First-principles data

Task: estimate the DFT-r2SCAN result for cubic Cr1 Rb3 S4 (I-43m).
Answer: DOS within ~0.2 eV of EF 0.541 states/eV per atom, spin polarisation in the vicinity of the Fermi level 100 % and maximum local spin moment 1.177 Bohr magnetons

Task: estimate the DFT-PBEsol result for tetragonal B2 C1 Pt2 Y1 (I4/mmm) (-2% strain applied along the [001] axis).
Answer: DOS within ~0.2 eV of EF 0.358 states/eV per atom, E_strain 4.957 meV per atom and σ (uniaxial, tension positive) -5.969 GPa